- amorphous Si3N4 with surface densities of 4.3 F per nm² and 4.3 NH per nm², surface Si atom (bonded to 4 N, and to N of the adsorbate; 1.5 Å below the adsorbate-free surface's top heavy atom) beside intact adsorbed HNMe2, coverage = 0.86/nm2: r²SCAN+rVV10 (remark: one small patch, and a learned potential made the glass; the surface is metastable, as it has a lower form) minimum Si–N bond length 1.74 angstrom, maximum bond distance r_max(Si–N) 1.88 angstrom, r(Si_surf–N_ads) 2.05 angstrom